Simulation summary

At the PBEsol level, FeCoB₂ (Amm2, no. 38) shows an E_f of -0.45 eV atom⁻¹.
According to MACE-MPA-0 (machine-learned potential), Ni₃Co₃Nb₂ (C222, no. 21) has an E_f of -0.18 eV atom⁻¹.
At the HSE06 level, MgPb3S2Se2 (R-3m) (remark: doubtful: it includes the strain energy of another functional's geometry) shows an E_f of -0.77 eV atom⁻¹.
According to r²SCAN, Al₂Au₃ (I4/mmm, no. 139) has an E_f of -0.30 eV atom⁻¹.
According to HSE06, Ga₅CoLa (P4/mmm, no. 123) has an E_f of -0.37 eV atom⁻¹.
At the PBEsol level, La2Sc3P4As (Imm2) shows an E_f of -1.42 eV atom⁻¹.
At the mBEEF level, In₃Os (P4₂/mnm, no. 136) (remark: doubtful: it includes the strain energy of another functional's geometry) shows an E_f of -0.04 eV atom⁻¹.
According to PBEsol, Zn₂CaSi₂ (P6₃/mmc, no. 194) has an E_f of -0.13 eV atom⁻¹.
At the rev-vdW-DF2 level, V₄SeS₇ (R3m, no. 160) (remark: doubtful: it includes the strain energy of another functional's geometry) shows an E_f of -0.98 eV atom⁻¹.
According to PBEsol+D3(BJ), Sr₂Zn₂GeSn (P-6m2, no. 187) (remark: doubtful: it includes the strain energy of another functional's geometry) has an E_f of -0.53 eV atom⁻¹.
According to LDA, InAlAg₂O₄ (C2/m, no. 12) has an E_f of -1.71 eV atom⁻¹.
At the PET-OMat-S+D3(BJ) (machine-learned potential) level, Sb₆S₃Se₂Te₄ (Cm, no. 8) shows an E_f of -0.22 eV atom⁻¹.
At the LDA level, Ti₂GeC (R3m, no. 160) (remark: doubtful: it includes the strain energy of another functional's geometry) shows an E_f of -0.87 eV atom⁻¹.
At the r²SCAN level, CaSr₂Ba₃F₆ (C2/m, no. 12) shows an E_f of -3.11 eV atom⁻¹.
According to SevenNet-l3i5 (machine-learned potential), TaW₃ (Ama2, no. 40) has an E_f of -0.07 eV atom⁻¹.
According to r2SCAN+D3(BJ), Zr₂HfO₆ (Cm, no. 8) has an E_f of -3.67 eV atom⁻¹.
At the MACE-MPA-0 (machine-learned potential) level, MgCa₃Se₄ (Imm2, no. 44) shows an E_f of -1.72 eV atom⁻¹.
At the r²SCAN level, Lu₂Li₂STe₃ (C2, no. 5) shows an E_f of -1.41 eV atom⁻¹.
According to PBEsol, Ti2WAl3 (Cmmm) has an E_f of -0.30 eV atom⁻¹.
According to r2SCAN+SOC, NbW2C2 (R-3m) has an E_f of -0.25 eV atom⁻¹.
According to LDA, SnSSe (P-3m1) has an E_f of -0.42 eV atom⁻¹.
According to HSE06, TlWOIBr₃ (Cm, no. 8) (remark: doubtful: it includes the strain energy of another functional's geometry) has an E_f of -0.90 eV atom⁻¹.
At the PBEsol level, NiK₂Sr₂O₂Te₂ (I4/mmm, no. 139) (remark: not the ground state) shows an E_f of -1.25 eV atom⁻¹.
At the PET-OMAD-S (machine-learned potential) level, Cd₆PtPdSr₂ (Amm2, no. 38) shows an E_f of -0.38 eV atom⁻¹.